According to DFT (r2SCAN), FeIr4ZnGa2 [P4/mmm] has a magnetisation μ_0M of 0.47 T and a spin polarisation at the Fermi level of 31 %.
According to DFT (r2SCAN), Sc4IrGe8 [Pmm2] has a mean net atomic charge of Sc from Bader analysis of 1.54 e, a mean net atomic charge of Ir from Bader analysis of -1.42 e and a mean net atomic charge of Ge from Bader analysis of -0.59 e.
According to DFT (r2SCAN), PdPt3 [I4/mmm] has a lightness (L*) of 90, a CIE a* of 0.00, a b* (CIELAB color) of 4 and a chroma (C*_ab) of 4.
At the DFT (r2SCAN) level, Sc3MgRh4 [R-3m] shows a ρλ figure of merit along the worst transport axis of 14.8 ×10⁻¹⁶ Ω m².
At the DFT (r2SCAN) level, RhCu5Zn2 [Pbam] shows an unscreened intraband plasma energy of 4.84 eV, a lowest principal unscreened plasma frequency of 4.08 eV, a lowest volume plasmon energy E_p of 10.86 eV, a LSPR quality factor −ε′/ε″ (λ = 633 nm) of 0.32, a solar absorptance at zero transmittance of 31 % and a T_vis of a 10 nm film of 21 %.
According to r2SCAN+rVV10, rubidium tetrachlorogallate [Pnma] has a splitting of the top two valence bands of 0.00 eV.
According to DFT (r2SCAN), ZrBeHg [Cmcm] has a cell volume per atom of 17.2 Å3/atom.
According to r2SCAN+U shifted to the HSE06 gap, K2Co(H2P2O7)2·2H2O [P-1] has a static index of refraction (electronic only) of 1.53, a high-frequency dielectric constant ε_∞ of 2.33, a n at 589 nm of 1.54, a birefringence Δn at long wavelengths of 0.048, a birefringence Δn at 589 nm of 0.049 and an Abbe number V_d of 81.
According to r2SCAN+U, CaEu2Cu2O6 [C2/c] has an average volume of calcium atoms by Bader partitioning of 11.3 Å3, an average volume of europium atoms by Bader partitioning of 14.7 Å3, an average volume of copper atoms by Bader partitioning of 10.2 Å3 and an average volume of oxygen atoms by Bader partitioning of 12.7 Å3.
At the DFT (r2SCAN) level, Ti3Co4Ga [R-3m] shows an unscreened intraband plasma energy of 2.47 eV, a lowest principal unscreened plasma frequency of 2.35 eV, a lowest volume plasmon energy E_p of 16.02 eV, a solar absorptance at zero transmittance of 48 %, a T_vis of a 10 nm film of 14 % and an energy width ΔE of the hyperbolic window of 0.00 eV.
At the DFT (r2SCAN) level, BaPt2Sn2 [P21/m] shows an electronic density of states at the Fermi level N(E_F) of 0.43 per eV per atom.
At the DFT (r2SCAN) level, Zr4CSe5 [C2/m] shows a Zr 4d electron count per atom (filled states) of 2.8, a C 2p electron count per atom (filled states) of 3.4, an E_F-referenced center of mass of the occupied C 2p partial DOS of -3.21 eV, a Se 4p electron count per atom (filled states) of 4.5 and an E_F-referenced center of mass of the occupied Se 4p partial DOS of -3.08 eV.
According to r2SCAN+rVV10, gallium bismuthide [Fmmm] has a wavelength of the reflectance dip of 460 nm and a R at the reflectance dip of 78 %.
According to DFT (r2SCAN), Ca4In2N [I41/amd] has a principal component of the electric field gradient at the indium site of -5.16 ×10²¹ V/m², an asymmetry parameter η of the In EFG tensor of 0.21, a magnitude of e²qQ/h at the In site of 96.4 MHz, a position of the highest-frequency peak in the indium NQR spectrum of 16.0 MHz, a principal component of the electric field gradient at the nitrogen site of -0.90 ×10²¹ V/m² and an asymmetry parameter η of the N EFG tensor of 0.00.
At the r2SCAN+rVV10 level, BiGaAl2S6 [C2/c] shows a magnitude of e²qQ/h at the Ga site of 16.6 MHz, a position of the highest-frequency peak in the gallium NQR spectrum of 8.42 MHz, a principal component of the electric field gradient at the aluminum site of -2.63 ×10²¹ V/m², an asymmetry parameter η of the Al EFG tensor of 0.51, a magnitude of e²qQ/h at the Al site of 9.33 MHz and a position of the highest-frequency peak in the aluminum NQR spectrum of 2.68 MHz.
At the DFT (r2SCAN) level, Sc3RhB7 [Cmcm] shows a free-carrier plasma frequency of 2.48 eV, a square root of the mean-square Fermi velocity of 3.00 ×10⁵ m/s, a product of electrical resistivity ρ and carrier mean free path λ of 25.6 ×10⁻¹⁶ Ω m², a minimum plasma energy ħω_p of 2.12 eV, an ω_p,max of 3.05 eV and a ρ × λ (best axis) of 18.5 ×10⁻¹⁶ Ω m².